Task: estimate the transition-state theory on HSE06-D3(BJ)//r²SCAN+rVV10 result for the reaction In-O-H* + Ti(OMe)4 → In-O-Ti(OMe)3* + MeOH (next cycle's ligand exchange; following O-H* + InMe3 → O-InMe2* + CH4 and then O-InMe2* + H2O → O-InMe(OH)* + CH4 and then O-InMe(OH)* + H2O → O-In(OH)2* + CH4; the grafted In is bonded to one O and one OH of the surface) on α-cristobalite SiO2(101) surface with 4.9 single silanol groups/nm² (1.63 nm² cell) (remark: r2SCAN+rVV10 missed its lab check on barriers; the products lie above the transition state; the starting surface has a lower form).
Answer: log10 of the first-order rate constant in s⁻¹ for barrier crossing from the adsorbed state at 100 °C 1.1, log10 of the first-order rate constant in s⁻¹ for barrier crossing from the adsorbed state at 200 °C 3.7, log10 of the first-order rate constant in s⁻¹ for barrier crossing from the adsorbed state at 300 °C 5.3 and log10 of the first-order rate constant in s⁻¹ for barrier crossing from the adsorbed state at 400 °C 6.5

Task: estimate the B2GP-PLYP-D3(BJ)//ωB97X-D3(BJ) result for gaseous Co(MeCp)(C4H6) (name: (butadiene)(methylcyclopentadienyl)cobalt) (remark: not checked against measurements; a ground state's spin is unsure; spin-contaminated).
Answer: vertical detachment energy of the isomerized anion 1.43 eV

Q: What does r2SCAN give for an O atom (bonded to 3 In and 1 Ga; 2.90 Å from the defect) at an O vacancy (charge +2; the missing O was bonded to 3 In and 1 Ga; nearest metals In at 1.9 Å, In at 2.2 Å, Ga at 2.4 Å, In at 2.6 Å and In at 3.3 Å) in a-In-Ga-O (cation ratio In:Ga = 3:1) (remark: not checked against measurements; a learned potential made the glass; without the cell's charged background, about 0.2 eV higher per unit of positive charge; with the core hole its sign may differ)?
A: The initial-state contribution to the O 1s binding energy shift from the average over O atoms in the defect-free film is 0.91 eV and the initial-state ΔBE(O 1s) vs. the same atom without the defect is 0.31 eV.

Q: What does RPBE//rev-vdW-DF2 give for OH* dissociation to H* and O* on the Rh(100) surface (remark: not checked against measurements)?
A: The ΔE_r (each adsorbed species calculated separately) is 0.17 eV.